Simulation summary

Ru2MoNi (space group No. 10) / DFT (PBEsol) / average nearest-neighbor distance at the 14-coordinate Mo site: 2.778 Å